First-principles data

Crystal & Space group & Theory & Result \\
\hline
Ga2Cu2Mg7 & C2/m, no. 12 & DFT-r2SCAN & number of 3d electrons per copper atom in filled states 9.8; occupied Cu 3d band centre relative to E_F -3.27 eV; number of 4s electrons per gallium atom in filled states 1.6; occupied Ga 4s band centre relative to E_F -6.55 eV; number of 4p electrons per gallium atom in filled states 3.6; occupied Ga 4p band centre relative to E_F -2.88 eV \\
AgLaBr4 & C2/m, no. 12 & r2SCAN+rVV10 & number of 4d electrons per silver atom in filled states 9.9; silver 4d band centre (filled states only, valence band top at zero) -2.21 eV; number of 5d electrons per lanthanum atom in filled states 1.6; number of 4f electrons per lanthanum atom in filled states 0.2; lanthanum 4f band centre (filled states only, valence band top at zero) -1.85 eV; number of 4p electrons per bromine atom in filled states 5.4 \\
CuH10C10P2O2I & C2, no. 5 & r2SCAN+rVV10 & number of 3d electrons per copper atom in filled states 9.7; copper 3d band centre (filled states only, valence band top at zero) -1.99 eV; number of 1s electrons per hydrogen atom in filled states 0.6; hydrogen 1s band centre (filled states only, valence band top at zero) -6.58 eV; number of 2p electrons per carbon atom in filled states 2.9; carbon 2p band centre (filled states only, valence band top at zero) -5.36 eV \\
BaAgS2O8 & C2/m, no. 12 & DFT-r2SCAN & number of 2p electrons per oxygen atom in filled states 4.9; oxygen 2p band centre (filled states only, valence band top at zero) -3.22 eV \\
Pt4Sc7Y3 & C2/m, no. 12 & DFT-r2SCAN & number of 4d electrons per yttrium atom in filled states 2.0; occupied Y 4d band centre relative to E_F -1.71 eV; number of 3d electrons per scandium atom in filled states 1.9; occupied Sc 3d band centre relative to E_F -1.62 eV; number of 5d electrons per platinum atom in filled states 9.0; occupied Pt 5d band centre relative to E_F -3.71 eV \\
HfTaCo2Ir2Zn2 & P-4m2 & DFT-r2SCAN & number of 5d electrons per iridium atom in filled states 8.1; occupied Ir 5d band centre relative to E_F -3.21 eV; number of 3d electrons per zinc atom in filled states 9.9; occupied Zn 3d band centre relative to E_F -7.11 eV \\
V2RuRh9 & P4/mmm & DFT-r2SCAN & number of 3d electrons per vanadium atom in filled states 3.7; occupied V 3d band centre relative to E_F -2.45 eV; number of 4d electrons per ruthenium atom in filled states 7.1; occupied Ru 4d band centre relative to E_F -3.04 eV; number of 4d electrons per rhodium atom in filled states 8.2; occupied Rh 4d band centre relative to E_F -3.24 eV \\
TiNi2Rh & P4/mmm & DFT-r2SCAN & number of 3d electrons per titanium atom in filled states 2.9; occupied Ti 3d band centre relative to E_F -2.74 eV; number of 3d electrons per nickel atom in filled states 8.8; occupied Ni 3d band centre relative to E_F -2.10 eV; number of 4d electrons per rhodium atom in filled states 8.4; occupied Rh 4d band centre relative to E_F -3.18 eV \\
GaRh2BaP & I4mm, no. 107 & DFT-r2SCAN & number of 5p electrons per barium atom in filled states 5.9; occupied Ba 5p band centre relative to E_F -13.89 eV; number of 4d electrons per rhodium atom in filled states 8.4; occupied Rh 4d band centre relative to E_F -3.06 eV; number of 4s electrons per gallium atom in filled states 1.4; occupied Ga 4s band centre relative to E_F -6.41 eV \\
Ir7ScCa2P3 & Cm, no. 8 & DFT-r2SCAN & number of 3d electrons per scandium atom in filled states 1.9; occupied Sc 3d band centre relative to E_F -2.55 eV; number of 5d electrons per iridium atom in filled states 8.0; occupied Ir 5d band centre relative to E_F -2.85 eV; number of 3p electrons per phosphorus atom in filled states 3.7; occupied P 3p band centre relative to E_F -5.10 eV \\
TiTaCo2 & Fm-3m & DFT-r2SCAN & number of 3d electrons per titanium atom in filled states 2.9; occupied Ti 3d band centre relative to E_F -2.19 eV; number of 5d electrons per tantalum atom in filled states 4.2; occupied Ta 5d band centre relative to E_F -2.68 eV; number of 3d electrons per cobalt atom in filled states 7.7; occupied Co 3d band centre relative to E_F -2.69 eV \\
TaPb2Na3Se6 & C2/m, no. 12 & r2SCAN+rVV10 & number of 6s electrons per lead atom in filled states 1.9; lead 6s band centre (filled states only, valence band top at zero) -7.34 eV; number of 6p electrons per lead atom in filled states 1.6; number of 5d electrons per tantalum atom in filled states 3.5; number of 4p electrons per selenium atom in filled states 4.8; selenium 4p band centre (filled states only, valence band top at zero) -2.60 eV \\
Mg2SiTe4 & Pnma, no. 62 & r2SCAN+rVV10 & number of 3p electrons per silicon atom in filled states 2.5; number of 5s electrons per tellurium atom in filled states 1.8; tellurium 5s band centre (filled states only, valence band top at zero) -10.71 eV; number of 5p electrons per tellurium atom in filled states 4.8; tellurium 5p band centre (filled states only, valence band top at zero) -2.16 eV \\
RbCsSiTe3 & C2/m, no. 12 & r2SCAN+rVV10 & number of 5p electrons per cesium atom in filled states 6.0; cesium 5p band centre (filled states only, valence band top at zero) -8.24 eV; number of 4p electrons per rubidium atom in filled states 6.0; rubidium 4p band centre (filled states only, valence band top at zero) -10.94 eV; number of 3p electrons per silicon atom in filled states 2.5; number of 5s electrons per tellurium atom in filled states 1.8 \\
Pa2Ba3As2O5 & I4/mmm, no. 139 & DFT-r2SCAN & number of 5p electrons per barium atom in filled states 5.9; barium 5p band centre (filled states only, valence band top at zero) -13.17 eV; number of 6d electrons per protactinium atom in filled states 1.8; protactinium 6d band centre (filled states only, valence band top at zero) -4.88 eV; number of 5f electrons per protactinium atom in filled states 1.5; protactinium 5f band centre (filled states only, valence band top at zero) -3.51 eV \\
AgCaSi & Imm2, no. 44 & DFT-r2SCAN & number of 4d electrons per silver atom in filled states 9.8; occupied Ag 4d band centre relative to E_F -5.73 eV; number of 3p electrons per silicon atom in filled states 3.7; occupied Si 3p band centre relative to E_F -2.99 eV \\
NiIn6 & P4/mmm & DFT-r2SCAN & number of 3d electrons per nickel atom in filled states 8.9; occupied Ni 3d band centre relative to E_F -1.81 eV; number of 5s electrons per indium atom in filled states 1.2; occupied In 5s band centre relative to E_F -5.00 eV; number of 5p electrons per indium atom in filled states 1.8; occupied In 5p band centre relative to E_F -3.60 eV \\
W2ZrB4 & Immm, no. 71 & DFT-r2SCAN & number of 4d electrons per zirconium atom in filled states 3.1; occupied Zr 4d band centre relative to E_F -4.43 eV; number of 5d electrons per tungsten atom in filled states 4.9; occupied W 5d band centre relative to E_F -4.15 eV; number of 2p electrons per boron atom in filled states 2.5; occupied B 2p band centre relative to E_F -5.60 eV \\
keatite (SiO2) & - & DFT-r2SCAN & number of 3p electrons per silicon atom in filled states 0.9; silicon 3p band centre (filled states only, valence band top at zero) -4.57 eV; number of 2p electrons per oxygen atom in filled states 5.2; oxygen 2p band centre (filled states only, valence band top at zero) -2.68 eV \\
Pt3RhNiW & Cmcm, no. 63 & DFT-r2SCAN & number of 5d electrons per tungsten atom in filled states 4.8; occupied W 5d band centre relative to E_F -3.55 eV; number of 3d electrons per nickel atom in filled states 8.7; occupied Ni 3d band centre relative to E_F -1.98 eV; number of 4d electrons per rhodium atom in filled states 8.2; occupied Rh 4d band centre relative to E_F -3.08 eV \\
Tl2GeBrCl3 & I4mm, no. 107 & r2SCAN+rVV10 & number of 6s electrons per thallium atom in filled states 2.0; thallium 6s band centre (filled states only, valence band top at zero) -5.14 eV; number of 6p electrons per thallium atom in filled states 0.7; number of 4s electrons per germanium atom in filled states 1.9; germanium 4s band centre (filled states only, valence band top at zero) -6.84 eV; number of 4p electrons per germanium atom in filled states 1.6 \\
Ga4Zn3PtLa2 & P-4m2, no. 115 & DFT-r2SCAN & number of 3d electrons per zinc atom in filled states 9.9; occupied Zn 3d band centre relative to E_F -7.55 eV; number of 4s electrons per gallium atom in filled states 1.3; occupied Ga 4s band centre relative to E_F -6.49 eV; number of 4p electrons per gallium atom in filled states 2.6; occupied Ga 4p band centre relative to E_F -2.75 eV \\
Tl2NaRbCl8 & I-4, no. 82 & r2SCAN+rVV10 & number of 4p electrons per rubidium atom in filled states 6.0; rubidium 4p band centre (filled states only, valence band top at zero) -7.90 eV; number of 6s electrons per thallium atom in filled states 1.0; thallium 6s band centre (filled states only, valence band top at zero) -5.67 eV; number of 6p electrons per thallium atom in filled states 1.3; number of 3p electrons per chlorine atom in filled states 5.5 \\
La2CoNiC & P4/mmm & DFT-r2SCAN & number of 5d electrons per lanthanum atom in filled states 2.2; occupied La 5d band centre relative to E_F -2.14 eV; number of 4f electrons per lanthanum atom in filled states 0.2; occupied La 4f band centre relative to E_F -1.60 eV; number of 3d electrons per cobalt atom in filled states 7.7; occupied Co 3d band centre relative to E_F -2.18 eV \\